{"compound": "monoclinic CSi2N4", "space_group": "P21/m", "method": "GFN1-xTB (tight binding)", "hole effective mass (harmonic mean over directions) [m0]": 1.971, "Voigt–Reuss–Hill shear modulus [GPa]": 109.7, "E_Hill [GPa]": 286.9, "Poisson's ratio (Hill)": 0.308, "hardness (Vickers, empirical estimate) [GPa]": 16.56}
{"compound": "ScPbPBr2", "space_group": "P-6m2", "method": "DFT-LDA", "remark": "doubtful", "hole effective mass (harmonic mean over directions) [m0]": 1.226}
{"compound": "tetragonal Sr2MgWO6", "space_group": "P4/mcc", "method": "DFT (PBE)", "remark": "doubtful", "hole effective mass (harmonic mean over directions) [m0]": 1.698}
{"compound": "monoclinic HfSiN2O", "space_group": "Cc", "method": "DFT (PBE)", "remark": "doubtful", "hole effective mass (harmonic mean over directions) [m0]": 1.862}
{"compound": "rhombohedral InGaS3", "space_group": "R32", "system": "+1.6% biaxial strain in the (0001) plane", "method": "DFT (PBE)", "hole effective mass (harmonic mean over directions) [m0]": 0.677}
{"compound": "monoclinic Cd2HfSnO6", "space_group": "C2/m", "method": "LAK", "hole effective mass (harmonic mean over directions) [m0]": 2.055}
{"compound": "Na3OCl", "space_group": "Pm-3m", "system": "+2% biaxial strain in the (111) plane, other dimensions held", "method": "DFT (PBEsol)", "hole effective mass (harmonic mean over directions) [m0]": 1.810, "strain-induced change in total energy [meV atom⁻¹]": 3.273, "direction-averaged in-plane stress σip (positive for tension) [GPa]": 1.528}
{"compound": "tetragonal YTaO4", "space_group": "P-4m2", "method": "mBJ", "hole effective mass (harmonic mean over directions) [m0]": 1.540}
{"compound": "YScGaN3", "space_group": "P3m1", "system": "+1% uniaxial strain along [11-20]", "method": "revPBE", "hole effective mass (harmonic mean over directions) [m0]": 0.645}
{"compound": "4H-SiC", "space_group": "P63mc", "system": "-0.8% biaxial strain in the (11-20) plane", "lab value": "unstrained SiC (4H, P63mc): hole mass = 1 m_e (density-of-states)", "method": "PBE+rVV10L", "hole effective mass (harmonic mean over directions) [m0]": 0.634}
{"compound": "monoclinic Ge11Si3", "space_group": "Cm", "method": "DFT-LDA", "hole effective mass (harmonic mean over directions) [m0]": 0.066}
{"compound": "orthorhombic MgCdZn2O4", "space_group": "Amm2", "system": "+2.4% biaxial strain in the (001) plane, other dimensions held", "method": "MS2", "hole effective mass (harmonic mean over directions) [m0]": 0.486}